First-principles data

Crystal	Symmetry	System	Theory	Remark	Arsenic-75 quadrupolar coupling constant CQ [MHz]	Nuclear quadrupole coupling asymmetry η	Voronoi spin population of the atom [electrons]	s-orbital spin population in the atom's PAW sphere [electrons]	Atomic p spin population ρp (PAW sphere) [electrons]	d contribution to the site's PAW-sphere spin magnetisation [electrons]
zinc-blende GaAs	F-43m	C on As's site next to a vacancy of As, charge +1, spin 1/2, about Cs symmetry, nucleus: As with 4 Ga at 2.45 to 2.48 Å, 2.45 Å from the atom with the most spin, mean of 2 alike	hybrid DFT (HSE06)	this charge is never the stable one	27.2	0.47	0.031	0.001	0.011	0.001